{"compound": "a-InGaZnO4 (cooling rate 270 K/ps)", "system": "O atom (neighbours Ga at 1.79 Å (which has 4 O), Zn at 1.95 Å (5 O), Zn at 1.96 Å (4 O)), defect-free quenched configuration #7, spectral broadening 1 eV, measured ZnO peak used as the energy calibration standard", "method": "LAK with a full core hole on r2SCAN geometries", "remark": "such values missed their lab check; a learned potential made the glass", "oxygen K-edge XAS onset (0.25 Mb cross-section threshold) [eV]": 531.94, "center of gravity of the O K-edge absorption from 528 to 548 eV [eV]": 538.36, "1st peak energy in O K-XANES (of 2 peaks) [eV]": 536.2, "energy of the 2nd of 2 peaks in the O K-edge XANES [eV]": 539.1}
{"compound": "gallium zinc oxide (amorphous, 1 Ga per 5 Zn)", "system": "O atom (neighbours Ga at 1.85 Å (which has 4 O), Zn at 1.88 Å (4 O), Zn at 1.91 Å (4 O)), defect-free quenched configuration #2, spectral broadening 1 eV, measured ZnO peak used as the energy calibration standard", "method": "r2SCAN with half a core hole", "remark": "such values missed their lab check; a learned potential made the glass", "oxygen K-edge XAS onset (0.25 Mb cross-section threshold) [eV]": 531.90, "center of gravity of the O K-edge absorption from 528 to 548 eV [eV]": 539.06, "1st peak energy in O K-XANES (of 3 peaks) [eV]": 536.3, "energy of the 2nd of 3 peaks in the O K-edge XANES [eV]": 538.9, "O K-edge XANES peak position (peak 3 of 3) [eV]": 546.8}
{"compound": "amorphous phase of In-Ga-Zn-O with 1:1:2 cation stoichiometry", "system": "O atom (neighbours Ga at 1.86 Å (which has 4 O), In at 2.07 Å (6 O), In at 2.09 Å (5 O)), defect-free quenched configuration #8, spectral broadening 1 eV, measured ZnO peak used as the energy calibration standard", "method": "LAK with a full core hole on r2SCAN geometries", "remark": "such values missed their lab check; a learned potential made the glass", "oxygen K-edge XAS onset (0.25 Mb cross-section threshold) [eV]": 531.84, "center of gravity of the O K-edge absorption from 528 to 548 eV [eV]": 538.58, "1st peak energy in O K-XANES (of 3 peaks) [eV]": 534.1, "energy of the 2nd of 3 peaks in the O K-edge XANES [eV]": 538.8, "O K-edge XANES peak position (peak 3 of 3) [eV]": 541.8}
{"compound": "amorphous phase of In-Ga-Zn-O with 3:2:1 cation stoichiometry", "system": "O atom (neighbours Ga at 1.86 Å (which has 4 O), In at 2.24 Å (5 O), In at 2.26 Å (7 O), In at 2.32 Å (5 O)), defect-free quenched configuration #6, spectral broadening 1 eV, measured ZnO peak used as the energy calibration standard", "method": "r2SCAN with a full core hole", "remark": "such values missed their lab check; a learned potential made the glass", "oxygen K-edge XAS onset (0.25 Mb cross-section threshold) [eV]": 531.66, "center of gravity of the O K-edge absorption from 528 to 548 eV [eV]": 538.56, "1st peak energy in O K-XANES (of 3 peaks) [eV]": 533.2, "energy of the 2nd of 3 peaks in the O K-edge XANES [eV]": 537.1, "O K-edge XANES peak position (peak 3 of 3) [eV]": 539.6}
{"compound": "amorphous phase of In-Ga-Zn-O with 1:2:1 cation stoichiometry", "system": "O atom (neighbours Ga at 1.87 Å (which has 4 O), Zn at 1.92 Å (4 O), Zn at 1.97 Å (4 O), Zn at 2.06 Å (4 O)), defect-free quenched configuration #7, spectral broadening 1 eV, measured ZnO peak used as the energy calibration standard", "method": "LAK with a full core hole on r2SCAN geometries", "remark": "such values missed their lab check; a learned potential made the glass", "oxygen K-edge XAS onset (0.25 Mb cross-section threshold) [eV]": 532.96, "center of gravity of the O K-edge absorption from 528 to 548 eV [eV]": 538.44, "energy of the sole O K-edge XANES peak [eV]": 536.2}
{"compound": "Ga2O3 (amorphous)", "system": "O atom (neighbours Ga at 1.78 Å (which has 4 O), Ga at 1.83 Å (5 O)), defect-free quenched configuration #7, spectral broadening 1 eV, measured ZnO peak used as the energy calibration standard", "method": "r2SCAN with half a core hole", "remark": "such values missed their lab check; a learned potential made the glass", "oxygen K-edge XAS onset (0.25 Mb cross-section threshold) [eV]": 532.27, "center of gravity of the O K-edge absorption from 528 to 548 eV [eV]": 538.68, "1st peak energy in O K-XANES (of 3 peaks) [eV]": 535.0, "energy of the 2nd of 3 peaks in the O K-edge XANES [eV]": 536.9, "O K-edge XANES peak position (peak 3 of 3) [eV]": 540.5}
{"compound": "amorphous In-Zn oxide (In:Zn = 1:2)", "system": "O atom (neighbours Zn at 1.95 Å (which has 4 O), Zn at 2.03 Å (4 O), Zn at 2.06 Å (4 O), In at 2.18 Å (6 O)), defect-free, quenched sample 6, 1 eV broadening, energy scale calibrated to ZnO's measured peak", "method": "r2SCAN with half a core hole", "remark": "such values missed their lab check; a learned potential made the glass", "oxygen K-edge XAS onset (0.25 Mb cross-section threshold) [eV]": 531.87, "center of gravity of the O K-edge absorption from 528 to 548 eV [eV]": 538.44, "1st peak energy in O K-XANES (of 2 peaks) [eV]": 534.9, "energy of the 2nd of 2 peaks in the O K-edge XANES [eV]": 537.1}
{"compound": "indium zinc oxide (amorphous, 5 In per 1 Zn)", "system": "O atom (neighbours Zn at 2.09 Å (which has 4 O), In at 2.11 Å (5 O), Zn at 2.15 Å (5 O), In at 2.17 Å (6 O)), defect-free quenched configuration #3, spectral broadening 1 eV, measured ZnO peak used as the energy calibration standard", "method": "LAK with a full core hole on r2SCAN geometries", "remark": "such values missed their lab check; a learned potential made the glass", "oxygen K-edge XAS onset (0.25 Mb cross-section threshold) [eV]": 531.46, "center of gravity of the O K-edge absorption from 528 to 548 eV [eV]": 538.03, "1st peak energy in O K-XANES (of 2 peaks) [eV]": 534.1, "energy of the 2nd of 2 peaks in the O K-edge XANES [eV]": 536.2}
{"compound": "gallium zinc oxide (amorphous, 1 Ga per 2 Zn)", "system": "O atom (neighbours Ga at 1.83 Å (which has 4 O), Ga at 1.95 Å (5 O), Zn at 2.14 Å (4 O), Zn at 2.37 Å (5 O); 2.97 Å from the defect) at an O vacancy (charge +2; the missing O was bonded to 2 Ga and 1 Zn; nearest metals Zn at 2.8 Å, Ga at 2.9 Å, Ga at 3.0 Å, Zn at 3.0 Å and Ga at 3.3 Å), smeared by 1 eV, energy axis anchored to the peak position measured for ZnO", "method": "r2SCAN with half a core hole", "remark": "such values missed their lab check; a learned potential made the glass; includes a lasting rearrangement of the glass", "oxygen K-edge XAS onset (0.25 Mb cross-section threshold) [eV]": 532.37, "center of gravity of the O K-edge absorption from 528 to 548 eV [eV]": 538.83, "1st peak energy in O K-XANES (of 3 peaks) [eV]": 535.0, "energy of the 2nd of 3 peaks in the O K-edge XANES [eV]": 541.5, "O K-edge XANES peak position (peak 3 of 3) [eV]": 543.8}
{"compound": "indium gallium oxide (amorphous, 1 In per 5 Ga)", "system": "O atom (neighbours Ga at 1.85 Å (which has 4 O), Ga at 1.86 Å (4 O), In at 2.18 Å (6 O)), defect-free quenched configuration #6, spectral broadening 1 eV, measured ZnO peak used as the energy calibration standard", "method": "r2SCAN with half a core hole", "remark": "such values missed their lab check; a learned potential made the glass", "oxygen K-edge XAS onset (0.25 Mb cross-section threshold) [eV]": 532.55, "center of gravity of the O K-edge absorption from 528 to 548 eV [eV]": 538.91, "1st peak energy in O K-XANES (of 2 peaks) [eV]": 536.5, "energy of the 2nd of 2 peaks in the O K-edge XANES [eV]": 544.3}
{"compound": "gallium zinc oxide (amorphous, 1 Ga per 1 Zn)", "system": "O atom (neighbours Ga at 1.80 Å (which has 4 O), Zn at 1.91 Å (4 O), Zn at 1.91 Å (4 O); 3.32 Å from the defect) at an O vacancy (charge +2; the missing O was bonded to 1 Ga and 2 Zn; nearest metals Zn at 2.5 Å, Zn at 2.5 Å, Ga at 2.8 Å, Ga at 3.1 Å and Ga at 3.4 Å), smeared by 1 eV, energy axis anchored to the peak position measured for ZnO", "method": "r2SCAN with a full core hole", "remark": "such values missed their lab check; a learned potential made the glass; includes a lasting rearrangement of the glass", "oxygen K-edge XAS onset (0.25 Mb cross-section threshold) [eV]": 532.14, "center of gravity of the O K-edge absorption from 528 to 548 eV [eV]": 538.60, "1st peak energy in O K-XANES (of 3 peaks) [eV]": 535.0, "energy of the 2nd of 3 peaks in the O K-edge XANES [eV]": 537.8, "O K-edge XANES peak position (peak 3 of 3) [eV]": 543.0}
{"compound": "amorphous phase of In-Ga-Zn-O with 2:1:3 cation stoichiometry", "system": "O atom (neighbours Zn at 1.94 Å (which has 4 O), Ga at 1.99 Å (5 O), Zn at 2.16 Å (5 O), In at 2.27 Å (6 O)), defect-free quenched configuration #6, spectral broadening 1 eV, measured ZnO peak used as the energy calibration standard", "method": "LAK with a full core hole on r2SCAN geometries", "remark": "such values missed their lab check; a learned potential made the glass", "oxygen K-edge XAS onset (0.25 Mb cross-section threshold) [eV]": 531.97, "center of gravity of the O K-edge absorption from 528 to 548 eV [eV]": 538.42, "1st peak energy in O K-XANES (of 2 peaks) [eV]": 533.8, "energy of the 2nd of 2 peaks in the O K-edge XANES [eV]": 538.6}
{"compound": "indium gallium oxide (amorphous, 1 In per 2 Ga)", "system": "O atom (neighbours Ga at 1.90 Å (which has 4 O), Ga at 2.02 Å (6 O), In at 2.08 Å (5 O), In at 2.49 Å (6 O)), defect-free quenched configuration #6, spectral broadening 1 eV, measured ZnO peak used as the energy calibration standard", "method": "r2SCAN with a full core hole", "remark": "such values missed their lab check; a learned potential made the glass", "oxygen K-edge XAS onset (0.25 Mb cross-section threshold) [eV]": 532.38, "center of gravity of the O K-edge absorption from 528 to 548 eV [eV]": 538.66, "1st peak energy in O K-XANES (of 3 peaks) [eV]": 534.5, "energy of the 2nd of 3 peaks in the O K-edge XANES [eV]": 536.6, "O K-edge XANES peak position (peak 3 of 3) [eV]": 538.8}
{"compound": "amorphous phase of In-Ga-Zn-O with 1:3:2 cation stoichiometry", "system": "O atom (neighbours Ga at 1.89 Å (which has 4 O), Zn at 1.93 Å (3 O), Ga at 1.96 Å (5 O); 2.99 Å from the defect) at an O vacancy (charge 0; the missing O was bonded to 2 Ga and 1 Zn; nearest metals Ga at 1.5 Å, Ga at 1.6 Å, Zn at 1.9 Å, Ga at 3.5 Å and Zn at 3.5 Å), smeared by 1 eV, energy axis anchored to the peak position measured for ZnO", "method": "r2SCAN with a full core hole", "remark": "such values missed their lab check; a learned potential made the glass", "oxygen K-edge XAS onset (0.25 Mb cross-section threshold) [eV]": 531.64, "center of gravity of the O K-edge absorption from 528 to 548 eV [eV]": 538.47, "1st peak energy in O K-XANES (of 4 peaks) [eV]": 534.9, "energy of the 2nd of 4 peaks in the O K-edge XANES [eV]": 537.4, "O K-edge XANES peak position (peak 3 of 4) [eV]": 539.9, "energy of the 4th of 4 peaks in the oxygen K-edge X-ray absorption spectrum [eV]": 543.7}
{"compound": "indium gallium oxide (amorphous, 1 In per 1 Ga)", "system": "O atom (of a hydroxyl; neighbours Ga at 2.10 Å (which has 5 O), In at 2.19 Å (6 O), In at 2.28 Å (6 O); H at 0.975 Å; 0.98 Å from the defect) at interstitial H (charge +1; as a hydroxyl; nearest metals In at 2.5 Å, Ga at 2.7 Å, In at 2.7 Å, In at 2.8 Å and Ga at 2.9 Å), smeared by 1 eV, energy axis anchored to the peak position measured for ZnO", "method": "r2SCAN with a full core hole", "remark": "such values missed their lab check; a learned potential made the glass", "oxygen K-edge XAS onset (0.25 Mb cross-section threshold) [eV]": 533.80, "center of gravity of the O K-edge absorption from 528 to 548 eV [eV]": 539.40, "energy of the sole O K-edge XANES peak [eV]": 536.2}
{"compound": "amorphous phase of In-Ga-Zn-O with 2:3:1 cation stoichiometry", "system": "O atom (neighbours In at 2.10 Å (which has 5 O), In at 2.13 Å (5 O), In at 2.22 Å (6 O), In at 2.31 Å (6 O)), defect-free quenched configuration #2, spectral broadening 1 eV, measured ZnO peak used as the energy calibration standard", "method": "LAK with a full core hole on r2SCAN geometries", "remark": "such values missed their lab check; a learned potential made the glass", "oxygen K-edge XAS onset (0.25 Mb cross-section threshold) [eV]": 531.90, "center of gravity of the O K-edge absorption from 528 to 548 eV [eV]": 538.18, "1st peak energy in O K-XANES (of 3 peaks) [eV]": 533.1, "energy of the 2nd of 3 peaks in the O K-edge XANES [eV]": 537.6, "O K-edge XANES peak position (peak 3 of 3) [eV]": 544.9}